Calculated properties

DFT-PBEsol predicts that Zr4CN3 (Pm-3m) has an incompressibility of 262 GPa.